DFT (r2SCAN) predicts that CuF (I4/mmm) has a density of electronic states g(E) within roughly 0.2 eV on either side of the Fermi level of 0.464 states/eV per atom, an average v_F of 1.947 10⁵ m/s, a spin polarization near the Fermi level of -55.74 % and a maximum atom-resolved spin moment of 0.068 Bohr magnetons.